Q: What does DD-RSH-CAM give for a Ge_S center in 3R-molybdenum disulfide (3a site, CN = 3 (Mo), d_avg = 2.40 Å)?
A: The emission width at 300 K (hole capture at charge -2) is 0.19 eV.

Task: estimate the HSE06 hybrid DFT result for a Ge_Zn center in zinc telluride.
Answer: emission width at 300 K (electron capture at charge +1) 0.32 eV

Task: estimate the DD-RSH-CAM result for a Mg_Si center in 4H-silicon carbide (space group No. 186) (2a site, CN = 4 (C), d_avg = 1.88 Å) (remark: a lower state may be missing).
Answer: emission width at 300 K (electron capture at charge -1) 0.41 eV

Task: estimate the DD-RSH-CAM result for a N_O center in cubic yttrium oxide (space group No. 206) (remark: this method missed its lab check on levels).
Answer: emission width at 300 K (hole capture at charge -1) 0.67 eV